the reaction Ru(C6H6)* + O* → Ru(cyclo[CCHCHCHCHCH])* + OH* on Ru(10-11) / rev-vdW-DF2 (remark: this method missed its lab check) / activation barrier from reactants adsorbed at infinite separation: 1.62 eV
the reaction cyclo[CH(O)CHCHCHCH]* + O* → cyclo[CCHCH(O)CHCH]* + OH* on Mo(321) / optB88-vdW//rev-vdW-DF2 (remark: the same calculation in rev-vdW-DF2 missed its lab check) / activation barrier from reactants adsorbed at infinite separation: 1.51 eV